Relaxed structures from a DFT study of the reaction AsH3(g) → AsH2* + H* (dissociative adsorption; AsH2 goes to the Ga atom and H to the As atom) at two bonded surface atoms (bare Ga and bare As) on clean In0.5Ga0.5As(110)

They can include metastable forms and reference structures, such as a clean host or a free molecule. Learned potentials proposed many of the starting structures, and made any amorphous part.

A slab (As30Ga15H12In15), relaxed in r2SCAN+rVV10 with the first 24 atoms held:
72
Lattice="12.4419 0 0 0 11.7303 0 0 0 27.5" pbc="T T F"
H 4.147 1.01 6
H 0 6.875 6
H 4.147 6.875 6
H 0 0.906 6.147
H 8.295 0.906 6.147
H 8.295 6.772 6.147
H 2.074 3.516 6.18
H 6.221 3.516 6.18
H 10.368 3.516 6.18
H 2.074 9.381 6.18
H 6.221 9.381 6.18
H 10.368 9.381 6.18
Ga 0 0 7.429
In 4.147 0 7.429
Ga 8.295 0 7.429
As 2.074 4.399 7.429
As 6.221 4.399 7.429
As 10.368 4.399 7.429
In 0 5.865 7.429
In 4.147 5.865 7.429
Ga 8.295 5.865 7.429
As 2.074 10.264 7.429
As 6.221 10.264 7.429
As 10.368 10.264 7.429
Ga 10.417 2.823 9.395
Ga 1.999 2.878 9.41
Ga 2.039 8.777 9.446
As 8.414 1.313 9.5
As 0.013 1.381 9.462
As 4.01 1.468 9.543
In 6.252 2.803 9.505
As 8.299 7.136 9.462
As 4.026 7.345 9.549
In 6.234 8.705 9.517
In 10.378 8.716 9.521
As 0.105 7.271 9.592
As 10.517 4.239 11.45
As 1.969 4.259 11.475
Ga 0.032 5.753 11.494
As 1.966 10.116 11.528
Ga 0.02 11.668 11.479
In 8.343 5.686 11.597
In 4.103 5.782 11.622
As 10.377 10.35 11.573
In 4.125 11.626 11.604
Ga 8.321 11.696 11.557
As 6.205 4.199 11.714
As 6.349 10.197 11.659
As 0.065 7.23 13.48
As 0.048 1.239 13.577
As 8.204 1.369 13.597
As 8.252 7.336 13.643
Ga 2.027 8.719 13.613
As 4.231 1.414 13.737
In 10.401 2.821 13.712
As 4.159 7.408 13.714
Ga 6.263 8.778 13.714
In 10.412 8.821 13.728
Ga 6.211 2.835 13.774
In 2.088 2.888 13.753
Ga 4.169 5.465 15.183
Ga 12.41 11.179 15.188
Ga 8.321 11.252 15.183
In 0.047 5.424 15.335
In 8.274 5.369 15.331
In 4.15 11.107 15.332
As 1.896 9.845 15.809
As 6.069 4.121 15.878
As 6.412 9.915 15.901
As 2.25 4.259 16.019
As 10.359 10.188 16.005
As 10.398 4.072 16.059

A slab (As31Ga15H15In15), relaxed in r2SCAN+rVV10 with the first 24 atoms held:
76
Lattice="12.4419 0 0 0 11.7303 0 0 0 27.5" pbc="T T F"
H 4.147 1.01 6
H 0 6.875 6
H 4.147 6.875 6
H 0 0.906 6.147
H 8.295 0.906 6.147
H 8.295 6.772 6.147
H 2.074 3.516 6.18
H 6.221 3.516 6.18
H 10.368 3.516 6.18
H 2.074 9.381 6.18
H 6.221 9.381 6.18
H 10.368 9.381 6.18
Ga 0 0 7.429
In 4.147 0 7.429
Ga 8.295 0 7.429
As 2.074 4.399 7.429
As 6.221 4.399 7.429
As 10.368 4.399 7.429
In 0 5.865 7.429
In 4.147 5.865 7.429
Ga 8.295 5.865 7.429
As 2.074 10.264 7.429
As 6.221 10.264 7.429
As 10.368 10.264 7.429
Ga 10.418 2.825 9.397
Ga 1.998 2.879 9.41
Ga 2.038 8.776 9.446
As 8.414 1.315 9.498
As 0.014 1.381 9.462
As 4.009 1.469 9.542
In 6.252 2.803 9.506
As 8.299 7.131 9.462
In 6.237 8.701 9.514
In 10.376 8.713 9.52
As 0.106 7.271 9.594
As 4.026 7.344 9.551
As 10.521 4.238 11.451
As 1.968 4.258 11.48
Ga 0.032 5.753 11.497
As 1.965 10.115 11.529
Ga 0.019 11.67 11.479
In 8.343 5.675 11.594
In 4.103 5.783 11.625
As 10.377 10.353 11.57
In 4.122 11.625 11.599
Ga 8.322 11.699 11.557
As 6.202 4.196 11.715
As 6.348 10.202 11.652
As 0.062 7.231 13.484
As 0.037 1.243 13.576
As 8.207 1.381 13.593
As 8.249 7.325 13.619
Ga 2.029 8.713 13.61
As 4.236 1.414 13.73
In 10.397 2.845 13.73
As 4.161 7.406 13.723
Ga 6.271 8.771 13.697
In 10.399 8.814 13.717
Ga 6.212 2.844 13.78
In 2.086 2.878 13.753
Ga 4.172 5.452 15.185
Ga 12.416 11.182 15.183
Ga 8.328 11.265 15.172
In 0.043 5.422 15.338
In 4.142 11.11 15.323
In 8.261 5.493 15.466
As 1.896 9.841 15.811
As 6.076 4.119 15.873
As 6.417 9.928 15.88
As 2.247 4.254 16.017
As 10.359 10.193 15.995
As 10.388 4.092 16.065
As 8.005 7.057 17.863
H 8.712 8.337 18.22
H 6.633 7.435 18.345
H 8.411 6.263 19.081

A slab (As31Ga15H15In15), relaxed in r2SCAN+rVV10 with the first 24 atoms held:
76
Lattice="12.4419 0 0 0 11.7303 0 0 0 27.5" pbc="T T F"
H 4.147 1.01 6
H 0 6.875 6
H 4.147 6.875 6
H 0 0.906 6.147
H 8.295 0.906 6.147
H 8.295 6.772 6.147
H 2.074 3.516 6.18
H 6.221 3.516 6.18
H 10.368 3.516 6.18
H 2.074 9.381 6.18
H 6.221 9.381 6.18
H 10.368 9.381 6.18
Ga 0 0 7.429
In 4.147 0 7.429
Ga 8.295 0 7.429
As 2.074 4.399 7.429
As 6.221 4.399 7.429
As 10.368 4.399 7.429
In 0 5.865 7.429
In 4.147 5.865 7.429
Ga 8.295 5.865 7.429
As 2.074 10.264 7.429
As 6.221 10.264 7.429
As 10.368 10.264 7.429
Ga 10.417 2.825 9.397
Ga 1.997 2.877 9.409
Ga 2.042 8.775 9.444
As 8.415 1.313 9.499
As 0.012 1.38 9.463
As 4.012 1.471 9.542
In 6.255 2.804 9.509
As 8.298 7.136 9.463
As 4.025 7.34 9.548
In 6.229 8.701 9.514
In 10.378 8.714 9.52
As 0.106 7.272 9.593
As 10.52 4.242 11.45
As 1.967 4.257 11.476
Ga 0.035 5.755 11.496
As 1.97 10.118 11.526
Ga 0.019 11.665 11.477
In 8.344 5.687 11.6
In 4.104 5.774 11.618
As 10.376 10.349 11.573
In 4.127 11.631 11.603
Ga 8.319 11.695 11.557
As 6.208 4.198 11.719
As 6.348 10.197 11.656
As 0.074 7.232 13.485
As 0.06 1.233 13.576
As 8.201 1.376 13.593
Ga 2.049 8.712 13.602
As 4.234 1.433 13.731
In 10.408 2.811 13.706
As 8.248 7.336 13.651
As 4.159 7.388 13.688
Ga 6.245 8.768 13.704
In 10.413 8.813 13.722
In 2.086 2.903 13.762
Ga 6.212 2.858 13.794
Ga 12.414 11.175 15.187
Ga 8.341 11.261 15.172
In 0.049 5.42 15.337
In 8.275 5.362 15.336
In 4.159 11.129 15.318
Ga 4.168 5.601 15.378
As 1.914 9.847 15.801
As 6.071 4.129 15.896
As 6.422 9.933 15.884
As 2.237 4.245 16.025
As 10.365 10.182 16.004
As 10.401 4.066 16.052
As 4.187 7.019 17.633
H 4.498 8.485 17.749
H 2.924 6.994 18.449
H 5.122 6.523 18.705

A slab (As31Ga15H15In15), relaxed in r2SCAN+rVV10 with the first 24 atoms held:
76
Lattice="12.4419 0 0 0 11.7303 0 0 0 27.5" pbc="T T F"
H 4.147 1.01 6
H 0 6.875 6
H 4.147 6.875 6
H 0 0.906 6.147
H 8.295 0.906 6.147
H 8.295 6.772 6.147
H 2.074 3.516 6.18
H 6.221 3.516 6.18
H 10.368 3.516 6.18
H 2.074 9.381 6.18
H 6.221 9.381 6.18
H 10.368 9.381 6.18
Ga 0 0 7.429
In 4.147 0 7.429
Ga 8.295 0 7.429
As 2.074 4.399 7.429
As 6.221 4.399 7.429
As 10.368 4.399 7.429
In 0 5.865 7.429
In 4.147 5.865 7.429
Ga 8.295 5.865 7.429
As 2.074 10.264 7.429
As 6.221 10.264 7.429
As 10.368 10.264 7.429
Ga 10.417 2.824 9.396
Ga 1.998 2.876 9.409
Ga 2.039 8.778 9.446
As 8.415 1.313 9.5
As 0.012 1.38 9.462
As 4.01 1.468 9.544
In 6.254 2.802 9.506
As 8.3 7.135 9.464
As 4.026 7.347 9.544
In 6.235 8.705 9.517
In 10.378 8.716 9.522
As 0.105 7.271 9.593
As 10.517 4.239 11.452
As 1.966 4.253 11.476
Ga 0.033 5.752 11.495
As 1.967 10.119 11.528
Ga 0.021 11.671 11.481
In 8.342 5.686 11.602
In 4.104 5.768 11.601
As 10.377 10.352 11.573
In 4.125 11.63 11.609
Ga 8.32 11.699 11.559
As 6.207 4.193 11.718
As 6.349 10.2 11.658
As 0.07 7.229 13.481
As 0.056 1.241 13.58
As 8.202 1.373 13.6
As 8.252 7.337 13.647
Ga 2.036 8.716 13.607
As 4.231 1.416 13.747
In 10.405 2.818 13.714
As 4.161 7.401 13.67
Ga 6.258 8.775 13.708
In 10.416 8.818 13.724
Ga 6.208 2.844 13.791
In 2.092 2.899 13.767
Ga 4.175 5.529 15.246
Ga 12.409 11.176 15.186
Ga 8.328 11.252 15.178
In 0.049 5.427 15.342
In 8.277 5.37 15.337
In 4.151 11.107 15.341
As 1.897 9.84 15.808
As 6.069 4.134 15.89
As 6.417 9.916 15.898
As 2.254 4.272 16.028
As 10.361 10.184 16.004
As 10.402 4.072 16.06
H 4.237 7.354 16.651
As 4.312 7.566 18.166
H 5.473 6.595 18.293
H 3.302 6.457 18.418

A slab (As31Ga15H15In15), relaxed in r2SCAN+rVV10 with the first 24 atoms held:
76
Lattice="12.4419 0 0 0 11.7303 0 0 0 27.5" pbc="T T F"
H 4.147 1.01 6
H 0 6.875 6
H 4.147 6.875 6
H 0 0.906 6.147
H 8.295 0.906 6.147
H 8.295 6.772 6.147
H 2.074 3.516 6.18
H 6.221 3.516 6.18
H 10.368 3.516 6.18
H 2.074 9.381 6.18
H 6.221 9.381 6.18
H 10.368 9.381 6.18
Ga 0 0 7.429
In 4.147 0 7.429
Ga 8.295 0 7.429
As 2.074 4.399 7.429
As 6.221 4.399 7.429
As 10.368 4.399 7.429
In 0 5.865 7.429
In 4.147 5.865 7.429
Ga 8.295 5.865 7.429
As 2.074 10.264 7.429
As 6.221 10.264 7.429
As 10.368 10.264 7.429
Ga 10.418 2.819 9.392
Ga 2.003 2.87 9.395
Ga 2.049 8.776 9.448
As 8.413 1.319 9.494
As 0.014 1.376 9.465
In 6.249 2.804 9.506
As 8.293 7.133 9.467
In 6.226 8.703 9.515
In 10.372 8.711 9.517
As 4.011 1.459 9.554
As 0.106 7.276 9.59
As 4.025 7.337 9.552
As 10.51 4.241 11.448
As 1.978 4.281 11.435
Ga 0.022 5.749 11.483
As 1.97 10.106 11.541
Ga 0.021 11.655 11.482
In 8.334 5.687 11.61
In 4.12 5.794 11.644
As 10.369 10.352 11.563
In 4.128 11.619 11.623
Ga 8.321 11.706 11.551
As 6.2 4.194 11.715
As 6.359 10.201 11.652
As 0.066 7.257 13.453
As 0.037 1.237 13.58
As 8.18 1.376 13.591
In 2.108 2.839 13.632
Ga 2.081 8.709 13.633
In 10.381 2.809 13.697
As 8.241 7.318 13.674
As 4.184 7.375 13.714
Ga 6.243 8.776 13.698
In 10.388 8.824 13.714
As 4.249 1.394 13.776
Ga 6.197 2.878 13.801
Ga 12.412 11.168 15.181
Ga 8.319 11.256 15.169
In 12.28 5.505 15.325
In 8.23 5.351 15.38
In 4.151 11.068 15.368
As 2.261 4.603 15.618
Ga 4.426 5.921 15.724
As 1.881 9.831 15.828
As 6.056 4.091 15.919
As 6.429 9.902 15.896
As 10.355 10.19 15.991
As 10.353 4.022 16.09
H 2.221 3.654 16.794
As 4.35 7.295 17.753
H 5.766 6.885 18.126
H 3.767 6.133 18.549

A slab (As31Ga15H15In15), relaxed in r2SCAN+rVV10 with the first 24 atoms held:
76
Lattice="12.4419 0 0 0 11.7303 0 0 0 27.5" pbc="T T F"
H 4.147 1.01 6
H 0 6.875 6
H 4.147 6.875 6
H 0 0.906 6.147
H 8.295 0.906 6.147
H 8.295 6.772 6.147
H 2.074 3.516 6.18
H 6.221 3.516 6.18
H 10.368 3.516 6.18
H 2.074 9.381 6.18
H 6.221 9.381 6.18
H 10.368 9.381 6.18
Ga 0 0 7.429
In 4.147 0 7.429
Ga 8.295 0 7.429
As 2.074 4.399 7.429
As 6.221 4.399 7.429
As 10.368 4.399 7.429
In 0 5.865 7.429
In 4.147 5.865 7.429
Ga 8.295 5.865 7.429
As 2.074 10.264 7.429
As 6.221 10.264 7.429
As 10.368 10.264 7.429
Ga 10.416 2.821 9.394
Ga 2.001 2.869 9.392
Ga 2.049 8.778 9.449
As 8.411 1.318 9.497
As 0.012 1.377 9.464
In 6.247 2.804 9.507
As 8.295 7.13 9.468
In 6.23 8.702 9.514
In 10.37 8.711 9.516
As 4.01 1.458 9.554
As 0.105 7.277 9.59
As 4.026 7.338 9.552
As 1.98 4.28 11.428
As 10.513 4.243 11.451
Ga 0.027 5.751 11.486
As 1.97 10.11 11.539
Ga 0.015 11.652 11.475
In 8.335 5.691 11.617
In 4.121 5.794 11.644
As 10.363 10.351 11.561
In 4.135 11.618 11.624
Ga 8.314 11.71 11.557
As 6.202 4.198 11.717
As 6.36 10.195 11.656
As 0.071 7.253 13.459
As 0.03 1.223 13.575
As 8.177 1.389 13.596
In 2.099 2.818 13.61
Ga 2.084 8.712 13.628
In 10.386 2.811 13.699
As 8.247 7.32 13.678
As 4.183 7.377 13.718
Ga 6.246 8.775 13.708
In 10.398 8.825 13.712
As 4.255 1.395 13.777
Ga 6.192 2.894 13.809
Ga 12.417 11.16 15.186
Ga 8.325 11.263 15.165
In 12.272 5.497 15.331
In 8.227 5.356 15.386
In 4.168 11.071 15.369
As 2.246 4.573 15.593
Ga 4.382 5.923 15.732
As 1.898 9.833 15.826
As 6.043 4.116 15.933
As 6.446 9.908 15.904
As 10.359 10.187 15.992
As 10.345 4.016 16.094
H 2.217 3.642 16.783
As 4.24 7.291 17.765
H 2.83 6.803 18.058
H 4.845 6.177 18.608

A slab (As31Ga15H15In15), relaxed in r2SCAN+rVV10 with the first 24 atoms held:
76
Lattice="12.4419 0 0 0 11.7303 0 0 0 27.5" pbc="T T F"
H 4.147 1.01 6
H 0 6.875 6
H 4.147 6.875 6
H 0 0.906 6.147
H 8.295 0.906 6.147
H 8.295 6.772 6.147
H 2.074 3.516 6.18
H 6.221 3.516 6.18
H 10.368 3.516 6.18
H 2.074 9.381 6.18
H 6.221 9.381 6.18
H 10.368 9.381 6.18
Ga 0 0 7.429
In 4.147 0 7.429
Ga 8.295 0 7.429
As 2.074 4.399 7.429
As 6.221 4.399 7.429
As 10.368 4.399 7.429
In 0 5.865 7.429
In 4.147 5.865 7.429
Ga 8.295 5.865 7.429
As 2.074 10.264 7.429
As 6.221 10.264 7.429
As 10.368 10.264 7.429
Ga 10.415 2.822 9.395
Ga 2.002 2.869 9.393
Ga 2.05 8.776 9.449
As 8.411 1.317 9.495
As 0.012 1.377 9.465
In 6.248 2.804 9.506
As 8.294 7.132 9.467
In 6.227 8.701 9.514
In 10.372 8.71 9.516
As 4.011 1.459 9.553
As 0.106 7.277 9.589
As 4.025 7.335 9.556
As 10.512 4.249 11.447
As 1.98 4.285 11.429
Ga 0.026 5.755 11.486
As 1.971 10.103 11.542
Ga 0.017 11.651 11.476
In 8.335 5.695 11.616
As 10.367 10.348 11.562
In 4.133 11.612 11.616
Ga 8.318 11.701 11.55
As 6.201 4.202 11.712
In 4.12 5.801 11.658
As 6.36 10.19 11.658
As 0.068 7.255 13.463
As 0.03 1.233 13.57
As 8.184 1.383 13.581
In 2.099 2.828 13.611
Ga 2.082 8.71 13.64
In 10.384 2.816 13.694
As 8.242 7.318 13.685
As 4.184 7.374 13.745
Ga 6.244 8.777 13.718
In 10.392 8.825 13.718
As 4.249 1.399 13.758
Ga 6.199 2.877 13.788
Ga 12.408 11.174 15.181
Ga 8.322 11.272 15.163
In 12.279 5.494 15.33
In 8.225 5.345 15.386
In 4.159 11.086 15.357
As 2.251 4.57 15.601
Ga 4.418 5.891 15.737
As 1.887 9.851 15.826
As 6.06 4.069 15.915
As 6.438 9.927 15.904
As 10.353 10.197 15.993
As 10.349 4.016 16.093
H 2.208 3.631 16.784
H 4.058 8.319 17.386
As 4.307 6.931 17.947
H 5.812 7.149 17.949
